Computed values

Compound & Case & Functional & Remark & Result \\
\hline
α-cristobalite SiO2(101) slab bearing 4.9 single silanols (≡Si-OH) per square nanometer of surface & band of the O-H stretch of hydrogen-bonded OH bonded to Si (the higher in wavenumber of 2 such; one mode per cell) at the reacting site after the step O-H* + Hf(OMe)4 → O-Hf(OMe)3* + MeOH, A_cell = 1.6 nm² & r2SCAN+rVV10 & such values missed their lab check in r2SCAN+rVV10; the product may have lower forms; rough for a hydrogen-bonded group & anharmonic wavenumber (Morse estimate) 3102 cm-1 \\
non-crystalline InGaZnO4 & O atom (bonded to 2 In and 1 Ga; 3.31 Å from the defect) at an O vacancy holding one H (charge +1; as H on metal; the missing O was bonded to 2 Ga and 1 Zn; nearest metals Ga at 1.8 Å, Zn at 2.0 Å, Ga at 2.8 Å, In at 2.9 Å and In at 3.4 Å) & r2SCAN & not checked against measurements; a learned potential made the glass; includes a lasting rearrangement of the glass; without the cell's charged background, about 0.2 eV higher per unit of positive charge; with the core hole its sign may differ & initial-state O 1s binding-energy shift (relative to its element's mean in the defect-free film) -0.05 eV; initial-state O 1s binding-energy shift (relative to the same atom without the defect) 0.01 eV \\